PBEsol on HSE06 geometries gives a titanium-site vacancy (V_{Ti}) in anatase titanium dioxide (I41/amd) (-1 charge state, S = 1/2, symmetry close to Cs) (remark: this charge is never the stable one; the state is in doubt) a net spin on all the O atoms of 1.01 electrons and a net spin on all the Ti atoms of -0.01 electrons. HSE06 hybrid DFT gives a silicon-site vacancy (V_{Si}) in ZrSiO4 (zirconium silicate) (I41/amd) (defect charge -1, electron spin 1/2, point symmetry ~C1) (remark: the state is in doubt) a net spin on all the O atoms of 1.00 electrons, a net spin on all the Si atoms of 0.00 electrons and a net spin on all the Zr atoms of 0.00 electrons.